Simulation summary

| crystal | case | functional | remark | result |
|---|---|---|---|---|
| amorphous SiO2 with 4.1 OH/nm² | band of the O-H stretch of hydrogen-bonded OH bonded to Si (the 2nd highest in wavenumber of 3 such; one mode per cell) at the reacting site before the step O-H* + (O)2Hf(NEtMe)2* → (O)3Hf(NEtMe)* + HNEtMe (earlier: Hf(NEtMe)4 binds at O-H and loses NEtMe as HNEtMe, then the grafted group loses NEtMe as HNEtMe to another O-H), cell covering 1.5 square nanometres | r2SCAN+rVV10 | such values missed their lab check in r2SCAN+rVV10; one small patch, and a learned potential made the glass | ν̃_harm 3601 cm⁻¹; vibrational wavenumber in the harmonic approximation with hydrogen exchanged for deuterium 2621 cm⁻¹ |
| otherwise H-covered Si(110) | band of the bend of SiH bonded to three Si (the lower in wavenumber of 2 such; one mode per cell) beside the reacting site before the step SiH3CH3(g) → SiH2CH3* + H* (at two bonded surface atoms (bare Si and bare Si)), 1.3 nm² cell | GGA-PBEsol | - | ν̃_harm 550 cm⁻¹ |
| amorphous Si3N4 with 4.3 NH2/nm² and 4.3 NH/nm² | band of the antisymmetric Si-N stretch of N bonded to three Si (mixed with the skeletal bend at Si bonded to four N and Si; one mode per cell) at the reacting site after the step N-H* + SiMe3(NMe2) → N-SiMe3* + HNMe2, cell covering 1.2 square nanometres | rev-vdW-DF2 | such values missed their lab check in r2SCAN+rVV10; one small patch, and a learned potential made the glass; the product may have lower forms | ν̃_harm 1055 cm⁻¹ |
| bare Mo(110) surface | band of the symmetric Mo-C stretch of C bonded to three Mo, O and W (mixed with the skeletal bend at C bonded to three Mo, O and W; the higher in wavenumber of 2 such; one mode per cell) at the reacting site after the step W(CO)6 → W(CO)5* + CO*, cell covering 1.1 square nanometres | r2SCAN+rVV10 | such values missed their lab check in r2SCAN+rVV10; the product may have lower forms | ν̃_harm 547 cm⁻¹ |